Relaxed structures from a DFT study of Pb on Si's site at the 90° Shockley partial in Si (Fd-3m)

They can include metastable forms and reference structures, such as a clean host or a free molecule. Learned potentials proposed many of the starting structures, and made any amorphous part.

The defect in the dipole's cell (PbSi575, charge +2), relaxed in r2SCAN:
576
Lattice="18.8433 -18.9121 -0.0004 21.0148 18.9121 -0.0003 0 0 15.3992" pbc="T T T"
Si 23.079 -12.992 0.048
Si 18.668 -12.201 0.044
Si 25.255 -12.16 0.038
Si 11.928 -9.843 0.035
Si 18.635 -9.838 -0.001
Si 14.166 -9.045 0.001
Si 9.706 -5.783 0.05
Si 30.718 5.804 0.048
Si 21.789 9.853 -0.001
Si 28.495 9.868 0.034
Si 15.173 12.164 0.034
Si 21.756 12.215 0.044
Si 17.346 13.002 0.046
Si 21.004 -16.15 0.108
Si 16.554 -15.346 0.097
Si 16.451 -12.985 0.052
Si 7.476 -6.648 0.055
Si 9.695 -3.37 0.071
Si 31.808 -2.921 0.109
Si 5.069 -2.747 0.114
Si 35.355 2.761 0.111
Si 8.646 2.894 0.132
Si 30.73 3.387 0.066
Si 4.342 3.566 0.107
Si 32.948 6.67 0.054
Si 23.972 13.002 0.053
Si 17.242 15.357 0.104
Si 23.87 15.363 0.099
Si 19.421 16.164 0.108
Si 37.941 -0.39 0.2
Si 2.481 0.404 0.201
Si 4.737 -0.393 0.267
Si 35.681 0.404 0.265
Si 31.417 -0.636 0.473
Si 9.087 0.617 0.536
Si 29.165 -0.702 1.232
Si 11.357 0.625 1.424
Si 15.738 -0.397 1.687
Si 22.377 -0.38 1.731
Si 17.998 0.395 1.748
Si 24.627 0.413 1.669
Si 26.372 -5.921 1.838
Si 26.435 -3.58 1.794
Si 13.146 -3.472 1.823
Si 19.892 -3.54 1.821
Si 28.665 -2.93 1.753
Si 15.445 -2.742 1.817
Si 22.125 -2.736 1.809
Si 18.286 2.745 1.811
Si 24.981 2.758 1.826
Si 11.775 2.907 1.782
Si 27.278 3.536 1.814
Si 13.99 3.592 1.798
Si 20.521 3.551 1.822
Si 14.054 5.931 1.841
Si 15.29 -9.834 1.931
Si 21.944 -9.843 1.918
Si 28.519 -9.8 1.863
Si 17.521 -9.054 1.918
Si 24.142 -9.038 1.906
Si 30.741 -6.794 1.858
Si 17.554 -6.689 1.874
Si 24.163 -6.692 1.864
Si 13.084 -5.851 1.879
Si 19.785 -5.902 1.863
Si 20.634 5.912 1.866
Si 27.332 5.906 1.864
Si 16.26 6.7 1.862
Si 22.866 6.705 1.875
Si 9.685 6.797 1.859
Si 16.284 9.046 1.906
Si 22.901 9.07 1.92
Si 11.906 9.803 1.863
Si 18.48 9.854 1.918
Si 25.131 9.856 1.931
Si 17.69 -16.139 2.03
Si 19.892 -15.349 2.024
Si 13.088 -13.009 1.985
Si 19.781 -12.991 1.975
Si 15.315 -12.206 1.97
Si 21.982 -12.199 1.966
Si 10.816 -9.015 1.96
Si 10.827 -6.614 1.962
Si 32.923 -5.992 1.966
Si 6.321 -5.883 1.986
Si 32.867 -3.663 2.038
Si 6.245 -3.511 2.026
Si 34.99 -2.755 2.039
Si 8.467 -2.648 2.032
Si 31.954 2.664 2.028
Si 5.436 2.767 2.043
Si 34.177 3.528 2.021
Si 7.568 3.659 2.044
Si 7.505 5.99 1.97
Si 29.6 6.648 1.958
Si 29.612 9.048 1.959
Si 18.443 12.211 1.966
Si 25.108 12.226 1.972
Si 20.643 13.004 1.975
Si 20.533 15.363 2.025
Si 22.734 16.154 2.032
Si 1.409 -0.397 2.118
Si 39.017 0.412 2.116
Si 34.609 -0.408 2.216
Si 5.805 0.421 2.215
Si 8.084 -0.313 2.396
Si 32.317 0.319 2.386
Si 12.37 -0.307 3.417
Pb 28.027 0.347 3.373
Si 25.531 -0.466 3.608
Si 14.662 0.404 3.588
Si 29.653 -3.743 3.73
Si 23.167 -3.562 3.741
Si 16.55 -3.535 3.748
Si 18.809 -2.75 3.744
Si 25.381 -2.796 3.718
Si 12.023 -2.647 3.741
Si 19.075 -0.398 3.679
Si 21.328 0.411 3.681
Si 14.997 2.746 3.716
Si 21.609 2.763 3.745
Si 17.219 3.537 3.738
Si 23.868 3.556 3.748
Si 10.772 3.755 3.731
Si 18.629 -9.843 3.849
Si 25.224 -9.824 3.837
Si 20.843 -9.058 3.838
Si 27.423 -9.047 3.789
Si 14.199 -6.657 3.809
Si 20.868 -6.701 3.795
Si 27.426 -6.726 3.77
Si 29.648 -6.049 3.768
Si 16.451 -5.898 3.795
Si 23.079 -5.911 3.784
Si 28.445 2.899 3.768
Si 17.326 5.895 3.783
Si 23.975 5.92 3.796
Si 10.778 6.059 3.773
Si 12.999 6.734 3.769
Si 19.54 6.699 3.794
Si 26.226 6.691 3.81
Si 13.003 9.054 3.791
Si 19.574 9.06 3.838
Si 15.202 9.83 3.835
Si 21.789 9.853 3.849
Si 16.554 -15.347 3.946
Si 16.449 -12.986 3.902
Si 23.079 -12.991 3.898
Si 18.666 -12.204 3.894
Si 25.255 -12.159 3.888
Si 11.938 -9.824 3.886
Si 14.174 -9.035 3.852
Si 7.476 -6.65 3.905
Si 9.706 -5.784 3.9
Si 9.695 -3.37 3.921
Si 30.777 3.458 3.924
Si 30.743 5.852 3.9
Si 32.967 6.699 3.905
Si 26.256 9.07 3.853
Si 28.496 9.865 3.886
Si 15.172 12.164 3.888
Si 21.757 12.216 3.894
Si 17.345 13.003 3.896
Si 23.972 13.002 3.903
Si 23.87 15.363 3.949
Si 21.004 -16.15 3.958
Si 31.786 -2.895 3.974
Si 5.07 -2.747 3.964
Si 37.946 -0.389 4.046
Si 2.481 0.404 4.05
Si 35.354 2.763 3.959
Si 8.646 2.894 3.981
Si 4.342 3.567 3.957
Si 17.241 15.359 3.956
Si 19.421 16.164 3.958
Si 4.737 -0.392 4.116
Si 35.69 0.408 4.11
Si 31.362 -0.624 4.403
Si 9.088 0.617 4.386
Si 11.357 0.625 5.273
Si 29.162 -0.696 5.433
Si 15.738 -0.397 5.536
Si 22.374 -0.383 5.62
Si 17.998 0.394 5.598
Si 24.619 0.414 5.573
Si 11.775 2.907 5.631
Si 13.99 3.592 5.648
Si 28.519 -9.798 5.713
Si 30.739 -6.789 5.708
Si 17.554 -6.689 5.726
Si 24.16 -6.697 5.715
Si 13.084 -5.851 5.73
Si 19.785 -5.902 5.716
Si 26.367 -5.928 5.691
Si 26.426 -3.59 5.656
Si 13.147 -3.472 5.674
Si 19.892 -3.541 5.676
Si 28.654 -2.946 5.656
Si 15.445 -2.742 5.667
Si 22.126 -2.738 5.666
Si 18.286 2.744 5.661
Si 24.975 2.761 5.664
Si 27.268 3.544 5.704
Si 20.521 3.551 5.672
Si 14.054 5.93 5.69
Si 20.634 5.912 5.716
Si 16.26 6.7 5.712
Si 22.866 6.705 5.725
Si 9.686 6.798 5.708
Si 11.905 9.807 5.711
Si 13.093 -13.004 5.836
Si 19.78 -12.992 5.825
Si 15.319 -12.203 5.822
Si 21.981 -12.201 5.816
Si 15.292 -9.831 5.782
Si 21.942 -9.845 5.769
Si 17.523 -9.053 5.77
Si 10.816 -9.014 5.813
Si 24.14 -9.041 5.757
Si 10.827 -6.613 5.814
Si 32.92 -5.984 5.816
Si 6.321 -5.883 5.836
Si 27.331 5.91 5.752
Si 7.505 5.991 5.82
Si 29.6 6.649 5.817
Si 16.284 9.045 5.756
Si 29.611 9.049 5.814
Si 22.902 9.069 5.77
Si 18.48 9.853 5.767
Si 25.131 9.856 5.783
Si 18.444 12.211 5.815
Si 25.109 12.226 5.822
Si 20.643 13.005 5.825
Si 17.69 -16.139 5.88
Si 19.892 -15.35 5.874
Si 32.858 -3.652 5.891
Si 6.246 -3.512 5.875
Si 34.987 -2.752 5.89
Si 8.467 -2.648 5.882
Si 31.968 2.677 5.885
Si 5.437 2.767 5.892
Si 34.188 3.534 5.874
Si 7.568 3.659 5.893
Si 20.534 15.363 5.874
Si 22.735 16.155 5.881
Si 1.409 -0.397 5.968
Si 39.017 0.412 5.967
Si 34.638 -0.4 6.065
Si 5.805 0.421 6.064
Si 8.084 -0.313 6.246
Si 32.365 0.337 6.242
Si 12.37 -0.307 7.267
Si 28.052 0.318 7.295
Si 25.752 -0.395 7.439
Si 14.663 0.403 7.438
Si 19.062 -0.399 7.537
Si 21.308 0.412 7.545
Si 27.42 -9.054 7.64
Si 20.882 -6.687 7.645
Si 27.422 -6.735 7.622
Si 29.65 -6.08 7.634
Si 16.447 -5.902 7.646
Si 23.096 -5.887 7.634
Si 29.653 -3.784 7.602
Si 16.546 -3.539 7.599
Si 23.199 -3.528 7.593
Si 18.805 -2.753 7.597
Si 25.421 -2.739 7.57
Si 12.023 -2.647 7.591
Si 14.998 2.746 7.565
Si 28.404 2.665 7.591
Si 21.609 2.764 7.596
Si 17.219 3.536 7.588
Si 23.872 3.554 7.597
Si 10.772 3.755 7.581
Si 17.327 5.893 7.632
Si 23.973 5.92 7.648
Si 10.778 6.06 7.622
Si 12.999 6.736 7.618
Si 19.54 6.698 7.643
Si 13.002 9.056 7.639
Si 23.079 -12.993 7.748
Si 18.67 -12.2 7.744
Si 25.254 -12.161 7.738
Si 11.928 -9.842 7.736
Si 18.635 -9.838 7.7
Si 25.222 -9.828 7.688
Si 14.166 -9.045 7.703
Si 20.85 -9.048 7.688
Si 14.194 -6.664 7.66
Si 26.219 6.707 7.674
Si 19.575 9.06 7.687
Si 26.253 9.081 7.711
Si 15.201 9.831 7.684
Si 21.789 9.852 7.699
Si 28.495 9.869 7.739
Si 15.171 12.166 7.735
Si 21.758 12.215 7.743
Si 17.345 13.003 7.745
Si 21.004 -16.151 7.808
Si 16.558 -15.344 7.798
Si 16.453 -12.983 7.753
Si 7.476 -6.647 7.757
Si 9.706 -5.783 7.751
Si 9.695 -3.369 7.771
Si 31.77 -2.887 7.821
Si 5.071 -2.747 7.813
Si 35.36 2.764 7.813
Si 8.646 2.895 7.831
Si 30.732 3.392 7.771
Si 4.342 3.566 7.806
Si 30.719 5.808 7.75
Si 32.95 6.672 7.755
Si 23.973 13.002 7.753
Si 17.242 15.358 7.802
Si 23.872 15.363 7.798
Si 19.422 16.164 7.807
Si 37.953 -0.389 7.901
Si 2.483 0.404 7.899
Si 4.739 -0.392 7.965
Si 35.7 0.409 7.968
Si 31.334 -0.604 8.216
Si 9.086 0.618 8.235
Si 29.065 -0.611 9.139
Si 11.355 0.625 9.122
Si 15.734 -0.397 9.389
Si 22.41 -0.383 9.449
Si 24.674 0.408 9.388
Si 26.37 -5.923 9.541
Si 26.434 -3.583 9.503
Si 13.145 -3.474 9.524
Si 19.897 -3.539 9.524
Si 28.65 -2.899 9.484
Si 15.443 -2.743 9.518
Si 22.132 -2.734 9.513
Si 17.992 0.395 9.454
Si 18.286 2.744 9.512
Si 24.976 2.754 9.517
Si 11.774 2.907 9.481
Si 27.276 3.489 9.523
Si 13.989 3.591 9.496
Si 20.521 3.552 9.523
Si 14.055 5.929 9.538
Si 15.291 -9.834 9.632
Si 21.944 -9.842 9.619
Si 28.52 -9.801 9.563
Si 17.522 -9.053 9.619
Si 24.142 -9.037 9.607
Si 30.745 -6.805 9.566
Si 17.556 -6.689 9.575
Si 24.164 -6.691 9.565
Si 13.082 -5.854 9.58
Si 19.788 -5.9 9.565
Si 20.633 5.913 9.567
Si 27.339 5.872 9.581
Si 16.26 6.699 9.56
Si 22.864 6.704 9.576
Si 9.686 6.795 9.559
Si 16.285 9.043 9.602
Si 22.901 9.069 9.621
Si 11.909 9.794 9.567
Si 18.481 9.853 9.615
Si 25.128 9.861 9.637
Si 17.694 -16.138 9.73
Si 19.895 -15.348 9.725
Si 13.088 -13.011 9.685
Si 19.783 -12.99 9.675
Si 15.315 -12.206 9.671
Si 21.983 -12.198 9.666
Si 10.813 -9.021 9.662
Si 10.825 -6.618 9.664
Si 32.92 -5.982 9.663
Si 6.32 -5.882 9.687
Si 32.857 -3.648 9.732
Si 6.245 -3.511 9.726
Si 34.989 -2.757 9.737
Si 8.467 -2.647 9.732
Si 31.959 2.66 9.73
Si 5.436 2.767 9.742
Si 34.18 3.528 9.722
Si 7.567 3.658 9.743
Si 7.505 5.989 9.67
Si 29.597 6.637 9.663
Si 29.61 9.041 9.662
Si 18.445 12.21 9.663
Si 25.107 12.23 9.675
Si 20.644 13.004 9.673
Si 20.537 15.362 9.722
Si 22.736 16.155 9.73
Si 1.415 -0.396 9.818
Si 39.026 0.414 9.817
Si 34.624 -0.409 9.908
Si 5.804 0.421 9.915
Si 8.084 -0.312 10.096
Si 32.342 0.32 10.079
Si 12.365 -0.307 11.117
Si 28.042 0.319 11.109
Si 25.748 -0.391 11.291
Si 14.656 0.404 11.287
Si 29.652 -3.75 11.433
Si 16.548 -3.538 11.447
Si 23.203 -3.525 11.442
Si 18.808 -2.751 11.444
Si 25.425 -2.736 11.418
Si 12.021 -2.648 11.44
Si 19.078 -0.398 11.379
Si 21.334 0.41 11.38
Si 14.996 2.747 11.415
Si 28.398 2.661 11.442
Si 21.611 2.763 11.444
Si 17.218 3.537 11.438
Si 23.872 3.551 11.448
Si 10.772 3.754 11.431
Si 18.635 -9.837 11.549
Si 25.224 -9.824 11.537
Si 20.85 -9.047 11.538
Si 27.423 -9.05 11.489
Si 14.195 -6.665 11.509
Si 20.883 -6.686 11.495
Si 27.426 -6.73 11.47
Si 29.647 -6.056 11.47
Si 16.448 -5.902 11.495
Si 23.097 -5.884 11.484
Si 17.325 5.895 11.483
Si 23.974 5.915 11.496
Si 10.778 6.058 11.473
Si 13.001 6.727 11.469
Si 19.538 6.7 11.494
Si 26.227 6.683 11.509
Si 13.007 9.044 11.49
Si 19.573 9.061 11.538
Si 15.203 9.827 11.53
Si 21.788 9.853 11.549
Si 16.556 -15.345 11.646
Si 16.452 -12.984 11.602
Si 23.08 -12.991 11.598
Si 18.669 -12.2 11.593
Si 25.255 -12.159 11.588
Si 11.927 -9.845 11.585
Si 14.166 -9.046 11.552
Si 7.475 -6.651 11.605
Si 9.705 -5.786 11.6
Si 9.694 -3.371 11.621
Si 30.729 3.385 11.617
Si 30.717 5.801 11.599
Si 32.947 6.669 11.604
Si 26.256 9.065 11.552
Si 28.495 9.863 11.586
Si 15.176 12.161 11.578
Si 21.756 12.216 11.594
Si 17.349 13 11.593
Si 23.97 13.007 11.603
Si 17.247 15.355 11.648
Si 23.869 15.366 11.649
Si 21.005 -16.15 11.659
Si 31.781 -2.89 11.671
Si 5.069 -2.746 11.664
Si 37.953 -0.39 11.743
Si 35.358 2.763 11.659
Si 8.645 2.894 11.681
Si 4.342 3.567 11.657
Si 19.425 16.163 11.654
Si 4.738 -0.392 11.817
Si 2.482 0.404 11.752
Si 35.7 0.408 11.804
Si 31.339 -0.609 12.064
Si 9.086 0.617 12.086
Si 29.064 -0.614 12.944
Si 11.355 0.625 12.974
Si 15.733 -0.397 13.233
Si 24.674 0.409 13.243
Si 28.655 -2.898 13.331
Si 22.41 -0.382 13.3
Si 17.992 0.395 13.291
Si 11.775 2.906 13.331
Si 13.99 3.591 13.348
Si 28.52 -9.801 13.412
Si 30.747 -6.804 13.398
Si 17.556 -6.688 13.424
Si 24.165 -6.691 13.414
Si 13.081 -5.854 13.429
Si 19.788 -5.9 13.414
Si 26.372 -5.922 13.389
Si 26.438 -3.582 13.351
Si 13.144 -3.474 13.372
Si 19.897 -3.538 13.373
Si 15.442 -2.743 13.365
Si 22.132 -2.733 13.361
Si 18.286 2.745 13.36
Si 24.976 2.755 13.369
Si 27.276 3.492 13.376
Si 20.521 3.551 13.371
Si 14.055 5.928 13.392
Si 20.633 5.913 13.414
Si 27.338 5.873 13.431
Si 16.26 6.7 13.411
Si 22.865 6.703 13.424
Si 9.686 6.796 13.408
Si 11.909 9.795 13.407
Si 13.089 -13.011 13.534
Si 19.782 -12.991 13.525
Si 15.316 -12.205 13.52
Si 21.982 -12.199 13.516
Si 15.291 -9.834 13.481
Si 21.944 -9.842 13.468
Si 17.522 -9.053 13.468
Si 10.813 -9.021 13.511
Si 24.142 -9.037 13.456
Si 10.825 -6.618 13.512
Si 32.927 -5.997 13.506
Si 6.32 -5.882 13.535
Si 7.505 5.99 13.519
Si 29.596 6.636 13.511
Si 16.284 9.045 13.454
Si 29.609 9.04 13.511
Si 22.901 9.069 13.469
Si 18.48 9.853 13.467
Si 25.129 9.86 13.476
Si 18.444 12.211 13.515
Si 25.107 12.229 13.519
Si 20.643 13.005 13.524
Si 17.69 -16.139 13.58
Si 19.892 -15.349 13.574
Si 32.874 -3.668 13.57
Si 6.245 -3.511 13.575
Si 34.998 -2.76 13.581
Si 8.466 -2.648 13.582
Si 31.961 2.663 13.577
Si 5.437 2.767 13.592
Si 34.182 3.529 13.571
Si 7.568 3.659 13.593
Si 20.533 15.363 13.574
Si 22.733 16.155 13.582
Si 1.408 -0.396 13.669
Si 34.64 -0.41 13.746
Si 39.015 0.412 13.668
Si 5.805 0.421 13.765
Si 8.084 -0.313 13.947
Si 32.37 0.326 13.903
Si 28.048 0.324 14.917
Si 12.37 -0.307 14.967
Si 25.752 -0.394 15.144
Si 14.663 0.403 15.137
Si 19.062 -0.398 15.222
Si 21.308 0.413 15.216
Si 27.423 -9.051 15.338
Si 20.882 -6.687 15.344
Si 27.427 -6.731 15.318
Si 29.656 -6.077 15.309
Si 16.446 -5.902 15.343
Si 23.097 -5.886 15.333
Si 29.674 -3.778 15.263
Si 16.545 -3.539 15.296
Si 23.199 -3.527 15.29
Si 18.804 -2.752 15.291
Si 25.421 -2.738 15.263
Si 12.023 -2.647 15.29
Si 14.998 2.745 15.266
Si 28.403 2.663 15.294
Si 21.61 2.764 15.294
Si 17.219 3.537 15.288
Si 23.875 3.551 15.301
Si 10.772 3.755 15.281
Si 17.326 5.895 15.333
Si 23.973 5.918 15.345
Si 10.778 6.059 15.323
Si 12.999 6.735 15.319
Si 19.54 6.699 15.344
Si 26.219 6.705 15.347
Si 13.003 9.054 15.34
Si 25.224 -9.826 15.386
Si 20.85 -9.048 15.387
Si 14.194 -6.665 15.358
Si 19.574 9.06 15.388
Si 26.253 9.08 15.396
Si 15.202 9.83 15.383
